Within r2SCAN, SrCoIrGe2 (strontium cobalt iridium germanide) [F222, No. 22] is found to have a lattice constant a of 5.800 Å, a unit cell dimension b of 5.801 Å, a lattice parameter c of 10.91 Å, a crystal density of 8.757 g/cm³, an average nearest-neighbor distance of 2.574 Å and a mean nearest-neighbour (NN) distance of cobalt for a coordination number of 4 of 2.404 Å. Ti_Co in α-cobalt [P6_3/mmc, No. 194] (sublattice concentration 1/36) was studied in PBEsol (remark: doubtful), where its lattice constant a equals 2.464 Å, its lattice parameter c equals 3.982 Å, its average distance from the dopant site to its 12 nearest neighbors equals 2.497 Å and its change in cell volume per atom equals 0.839 %. Ga2AlP3 [P3m1] was studied in PBEsol, where its lattice constant a equals 3.853 Å and its lattice parameter c equals 18.87 Å. Hg_Zn (site 3 of 3) in MgCd2Zn3Te6 (magnesium cadmium zinc telluride) [Pm, No. 6] (sublattice concentration 1/12) was studied in r2SCAN, where its lattice constant a equals 7.763 Å, its unit cell dimension b equals 4.471 Å, its lattice parameter c equals 11.02 Å, its average distance from the dopant site to its 4 nearest neighbors equals 2.856 Å and its change in cell volume per atom equals 0.854 %. Within r2SCAN, Ru substituting for V in V2GaC [P63/mmc] (1 in 16) is found to have a lattice constant a of 2.925 Å, a lattice parameter c of 12.75 Å, an average distance from the dopant site to its 3 nearest neighbors of 2.118 Å and a change in cell volume per atom of 0.295 %. Within r2SCAN, Cd_Ag in Ag2HgGeSe3Te [Cm, No. 8] (sublattice concentration 1/8) is found to have a lattice constant a of 8.681 Å, a unit cell dimension b of 8.632 Å, a lattice parameter c of 7.353 Å, an average distance from the dopant site to its 4 nearest neighbors of 2.710 Å and a change in cell volume per atom of 1.045 %. Within r2SCAN, Cu_Ag in Ag2CdGeSe2Te2 [C2, No. 5] (sublattice concentration 1/8) is found to have a lattice constant a of 13.60 Å, a unit cell dimension b of 6.131 Å, a lattice parameter c of 6.106 Å, an average distance from the dopant site to its 4 nearest neighbors of 2.506 Å and a change in cell volume per atom of -1.587 %. Within r2SCAN, intermetallic Co2Al [I4/mcm, No. 140] is found to have a lattice constant a of 5.379 Å, a lattice parameter c of 5.031 Å, a crystal density of 6.610 g/cm³, an average nearest-neighbor distance of 2.337 Å and a mean nearest-neighbour (NN) distance of aluminum for a coordination number of 10 of 2.423 Å. Y6InTe5 (yttrium indium telluride) [C2/m, No. 12] was studied in r2SCAN, where its lattice constant a equals 7.589 Å, its unit cell dimension b equals 13.13 Å and its lattice parameter c equals 7.578 Å. A substitutional potassium impurity at the rubidium site in vacancy-ordered double perovskite rubidium hexachlorostannate (1 in 8) was studied in PBEsol, where its lattice constant a equals 10.08 Å, its average distance from the dopant site to its 12 nearest neighbors equals 3.547 Å and its change in cell volume per atom equals -0.432 %. C_N (site 1 of 4) in Ba2TaN3 (barium tantalum nitride) [C2/c, No. 15] (sublattice concentration 1/12) was studied in HSE06, where its lattice constant a equals 6.230 Å, its unit cell dimension b equals 11.83 Å, its lattice parameter c equals 13.35 Å, its average distance from the dopant site to its 2 nearest neighbors equals 2.067 Å and its change in cell volume per atom equals 1.386 %. Sc2CoNiGa10 [P4/mmm] was studied in r2SCAN, where its lattice constant a equals 4.122 Å and its lattice parameter c equals 13.06 Å. Within r2SCAN, Nb3MoRu [C2/c] is found to have a lattice constant a of 4.526 Å, a unit cell dimension b of 16.21 Å and a lattice parameter c of 4.517 Å. molybdenum oxytrichloride [C2, No. 5] was studied in r2SCAN+rVV10, where its lattice constant a equals 12.15 Å, its unit cell dimension b equals 3.915 Å and its lattice parameter c equals 10.64 Å. Pb_Ru (site 2 of 2) in Ru2Si (ruthenium silicide) [Pnma, No. 62] (sublattice concentration 1/16) was studied in r2SCAN, where its lattice constant a equals 5.365 Å, its unit cell dimension b equals 3.986 Å, its lattice parameter c equals 7.549 Å, its average distance from the dopant site to its 13 nearest neighbors equals 2.836 Å and its change in cell volume per atom equals 3.606 %. Within r2SCAN+rVV10, Nb_Ti in TiMnTe4 (titanium manganese telluride) [P-3m1, No. 164] (sublattice concentration 1/4) is found to have a lattice constant a of 3.808 Å, a lattice parameter c of 12.95 Å, an average distance from the dopant site to its 6 nearest neighbors of 2.806 Å and a change in cell volume per atom of 0.039 %. Within r2SCAN, intermetallic ScZrRuAg [P4mm, No. 99] is found to have a lattice constant a of 3.211 Å, a lattice parameter c of 7.201 Å, a crystal density of 7.717 g/cm³, an average nearest-neighbor distance of 2.827 Å and a shortest interatomic contact of 2.767 Å. Within r2SCAN, In_Si in SrPd2GaSi (strontium palladium gallium silicide) [P4/nmm, No. 129] (sublattice concentration 1/8) is found to have a lattice constant a of 4.395 Å, a lattice parameter c of 10.10 Å, an average distance from the dopant site to its 5 nearest neighbors of 2.769 Å and a change in cell volume per atom of 1.956 %. Within r2SCAN, Y_In (11-fold site) in intermetallic Pd2In3 [P-3m1, No. 164] (sublattice concentration 1/18) is found to have a lattice constant a of 4.563 Å, a lattice parameter c of 5.611 Å, an average distance from the dopant site to its 11 nearest neighbors of 3.072 Å and a change in cell volume per atom of 1.351 %. BeCd2O3 (beryllium cadmium oxide) [Cmc2_1, No. 36] was studied in HSE06, where its lattice constant a equals 10.05 Å, its unit cell dimension b equals 5.755 Å, its lattice parameter c equals 5.000 Å, its crystal density equals 6.470 g/cm³, its average nearest-neighbor distance equals 1.832 Å and its shortest interatomic contact equals 1.645 Å. Within r2SCAN, In3Ga3N4As2 [Cm] is found to have a lattice constant a of 13.49 Å, a unit cell dimension b of 3.561 Å and a lattice parameter c of 8.742 Å. Within PBEsol, intermetallic VCo4Al5 [P4/mmm, No. 123] is found to have a lattice constant a of 2.800 Å, a lattice parameter c of 15.03 Å, a crystal density of 5.939 g/cm³, an average nearest-neighbor distance of 2.463 Å and a shortest interatomic contact of 2.437 Å. Within rVV10, Ti3CrTe8 (titanium chromium telluride) [R-3m, No. 166] is found to have a lattice constant a of 7.598 Å and a lattice parameter c of 20.48 Å. MgCdTe2 (magnesium cadmium telluride) [Pmc2_1, No. 26] was studied in HSE06, where its lattice constant a equals 4.614 Å, its unit cell dimension b equals 7.959 Å and its lattice parameter c equals 7.529 Å.